First-principles data

* oxygen dangling bond (two aluminum neighbors) with added hydrogen close to the interface of amorphous Al2O3 on single-layer WSe2, 1.5 Å into the a-Al2O3 from interface 1: r2SCAN+rVV10 (remark: one site in one model; a lower structure may be missing; not checked against measurements) binding energy (positive if bound) relative to interstitial H 4.8 Å into the amorphous Al2O3 (Fermi level at the VBM of monolayer WSe2) 0.63 eV, binding energy (positive if bound) relative to interstitial H 4.8 Å into the amorphous Al2O3 (Fermi level at mid-gap of monolayer WSe2) 0.63 eV, binding energy (positive if bound) relative to interstitial H 4.8 Å into the amorphous Al2O3 (Fermi level at the CBM of monolayer WSe2) 0.40 eV